Task: estimate the B2GP-PLYP-D3(BJ)//ωB97X-D3(BJ) result for gaseous NbI3 (name: niobium triiodide) (remark: not checked against measurements; probably a little low, as the bonds to iodine come out too short).
Answer: vertical electron affinity 2.12 eV and anion vertical detachment energy 2.51 eV

Q: What does r2SCAN+rVV10 give for an M-phase (P21/c) HfO2 (-101) film with 8 layers of metal ions and vacuum on both sides (with 3 adsorbed HCl per face in a 35 Å² surface unit cell) (remark: not checked against measurements)?
A: The spacing between cation layers 1 and 2 (counted from the surface, mean of both faces) is 1.877 Å, the spacing between cation layers 2 and 3 (counted from the surface, mean of both faces) is 2.019 Å, the spacing between cation layers 3 and 4 (counted from the surface, mean of both faces) is 1.976 Å and the spacing between cation layers 4 and 5 (counted from the surface, mean of both faces) is 1.973 Å.

Q: What does r2SCAN-D4//ωB97X-D3(BJ) give for the gas-phase reaction Si(CH3)3(N(CH3)2) + SiH3OH → Si(CH3)3(OSiH3) + HN(CH3)2 (second reactant: a molecular model of a lone silanol, in its smallest model; surface modeled: silica) (remark: not checked against measurements)?
A: The reaction enthalpy at 298 K is -70.9 kJ/mol.

Q: What does ωB97M-V/SMD//B3LYP-D4 give for the second intermediate in the aqueous cleavage of the Si-Si bond of SiF-Si at a corner of a ten-atom cage cut from silicon and capped with H, as on a (111) face (a cluster model of silicon) by OH⁻ (3 further explicit waters, etchant at 1 mol/L, associative path; at this point: with the bond broken and a new group on the center)?
A: The intrinsic atomic orbital charge on the central Si is 1.11 e, the intrinsic atomic orbital charge on the leaving Si is -0.28 e and the Si-O Wiberg bond order (new bond) is 0.79.

Q: What does DFT (r2SCAN) give for Pd migration by the interstitial mechanism in wurtzite GaN in P63mc (path: the lowest for long-range travel within one plane, charge +2) (remark: a change of spin could lower the barrier; a rival form or path lies close; the supercell may bias an open shell's anisotropy; not checked against measurements)?
A: The migration barrier at a hydrostatic volume change of -1.5% is 0.694 eV, the migration barrier at a hydrostatic volume change of +1.5% is 0.572 eV, the migration barrier at -2% biaxial strain in the (001) plane is 0.627 eV, the migration barrier at +2% biaxial strain in the (001) plane is 0.545 eV, the migration barrier at -1% strain under uniaxial stress along [100] in the most favourable orientation is 0.626 eV and the migration barrier at +1% strain under uniaxial stress along [100] in the most favourable orientation is 0.613 eV.

Task: estimate the ωB97M-V//ωB97X-D3(BJ) result for the gas-phase dissociation SnMe3(NEt2) → SnMe3 + NEt2 (remark: not checked against measurements).
Answer: bond dissociation energy at 0 K 2.70 eV

Q: What does PBE0-D3(BJ)//ωB97X-D3(BJ) give for the reactant complex of the gas-phase ligand exchange TiCpCl3 + Al(CH3)3 → Ti(CH3)CpCl2 + Al(CH3)2Cl (S = 0) (remark: not checked against measurements)?
A: The enthalpy at 298 K relative to the separated reactants is -39.3 kJ/mol.

Task: estimate the HISS + transition-state theory with r2SCAN prefactors result for V_O in a-InGaZnO4 (cooling rate 270 K/ps) (168-atom cell, configuration 3) (remark: a learned potential made the glass; not checked against measurements; corrected for the glass's own relaxation).
Answer: log10 of the defect's diffusivity in cm²/s (at 100 °C, Fermi level at the conduction band minimum, with trapping at charge 0) -31.9, log10 of the defect's diffusivity in cm²/s (at 200 °C, Fermi level at the conduction band minimum, with trapping at charge 0) -25.3, log10 of the defect's diffusivity in cm²/s (at 300 °C, Fermi level at the conduction band minimum, with trapping at charge 0) -20.9 and log10 of the defect's diffusivity in cm²/s (at 400 °C, Fermi level at the conduction band minimum, with trapping at charge 0) -17.9

Q: What does r2SCAN+rVV10 give for the reaction OH* + CF3COOH → O2CCF3* + H2O (surface group's replacement) on hydroxylated rutile SnO2(110) with 4.7 on-top OH and 4.7 bridging OH per square nanometre (1.29 nm² slab cell) (remark: sensitive to the slab's thickness)?
A: The H-O distance at the transition state (a bond that the reaction forms) is 1.03 Å, the Sn-O distance at the transition state (a bond that the reaction forms) is 2.57 Å, the O-H distance at the transition state (a bond that the reaction breaks) is 1.53 Å, the Sn-O distance at the transition state (a bond that the reaction breaks) is 2.38 Å and the lower bound on the transition state's imaginary frequency is 83 cm-1.

Q: What does rev-vdW-DF2 give for NH2 on the (110) surface of molybdenum precovered with 6.2 bromine atoms per nm² (simulation cell of 1.12 nm² in the surface plane)?
A: The shortest bond from adsorbate N to surface Mo is 2.14 Å and the longest N-H bond length within the adsorbate is 1.03 Å.

Task: estimate the hybrid DFT (HSE06) result for Sb_Mo defect in a free-standing 2H-MoS2 monolayer (remark: not checked against measurements).
Answer: formation energy when neutral (from solid Sb and bcc Mo) 6.12 eV

Task: estimate the PBE0-D3(BJ) result for the gas-phase reaction Al(NHtBu)3 → Al(NHtBu)2 + NHtBu.
Answer: Al-N distance to the leaving ligand in the reactant 1.781 Å, total Wiberg-Mayer bond order to the leaving ligand 0.89, relaxed force constant of the bond that breaks 360 N/m, Bader charge on the leaving ligand in the reactant -0.81 e and electronic dissociation energy to unrelaxed fragments 407 kJ/mol